| Compound | System | Method | Remark | Y 5s contribution to the hole orbital after ionisation without geometry relaxation [%] | Y 4d contribution to the hole orbital after ionisation without geometry relaxation [%] | Portion of the vertically ionised orbital falling outside the shells occupied in the free atoms [%] | Root-mean-square (RMS) radius of the orbital from which the electron is removed in vertical ionization [Å] |
|---|---|---|---|---|---|---|---|
| gaseous Y(MeCp) | name: (methylcyclopentadienyl)yttrium | ωB97M-V//ωB97X-D3(BJ) | a ground state's spin is unsure | 84 | 8 | 7 | 2.2 |
| gaseous YMe2 | name: dimethylyttrium | ωB97M-V//ωB97X-D3(BJ) | - | 60 | 23 | 14 | 2.1 |
| gaseous Y(EtCp) | name: (ethylcyclopentadienyl)yttrium | ωB97M-V//ωB97X-D3(BJ) | a ground state's spin is unsure | 84 | 8 | 6 | 2.2 |
| gaseous YI2 | name: yttrium diiodide | ωB97M-V//ωB97X-D3(BJ) | - | 56 | 28 | 14 | 1.9 |
| gaseous Y(SH)2 | name: bis(sulfanyl)yttrium | ωB97M-V//ωB97X-D3(BJ) | - | 57 | 25 | 14 | 2.0 |
| gaseous Y(OH) | name: hydroxoyttrium | ωB97M-V//ωB97X-D3(BJ) | - | 88 | 6 | 5 | 2.2 |
| gaseous YMe | name: methylyttrium | ωB97M-V//ωB97X-D3(BJ) | - | 82 | 11 | 6 | 2.2 |